Computed values

compound  space group  case  functional  remark  work function [eV]
MgNbCo2  Fm-3m  (110) surface, 6.3 Å film  hybrid DFT (HSE06)  -  4.36
Y3CoTe  P21/m  (110) surface, 10.4 Å film  hybrid DFT (HSE06)  -  3.13
Mg5Pt3(101)  I4/mcm  film 11.7 angstroms in thickness  DFT-PBEsol  -  3.71
CoPt3  -  (111) film, slab thickness of about 11 Å  DFT (LDA)  -  5.78
ZrIr2Si(001)  Cmcm  film 10.3 angstroms in thickness  DFT-PBEsol  -  4.59
Pt2PdNi4(11-20)  R3m  film 6.6 angstroms in thickness  DFT (r2SCAN)  -  4.64
Mg3In2Ga  -  (010) film, film thickness ca. 14 Å, Miller indices {110} in the underlying tetragonal lattice, Pb substitution at the outermost Ga positions  DFT-PBEsol  -  3.83
Pt2Ni3  I4/mmm  (101) surface, 5.3 Å film  hybrid DFT (HSE06)  doubtful  4.90
CuGaGe(110)  F-43m  film 6.1 angstroms in thickness  DFT-PBEsol  -  4.64
Ti4Fe2As3(010)  Amm2  film 16.6 angstroms in thickness  DFT-PBEsol  -  3.99
ZrRhAu(100)  I4mm  film 8.5 angstroms in thickness  MGGAC  -  3.93
La6Ru2Zn  C2/m  (010) surface, 10.5 Å film  DFT-PBEsol  -  3.03
Nb2TiC3(010)  C2/m  film 14.0 angstroms in thickness  WC  -  3.83
Pt2Cu  -  (0001) film, thickness ≈ 13 Å, Ni substituted for the outermost Pt  DFT (LDA)  -  5.28
Ni4Zn  I4/m  (110) surface, 11.7 Å film  DFT-PBEsol  -  4.61
ScCoC2(100)  P4/nmm  film 5.0 angstroms in thickness  HISS  -  3.93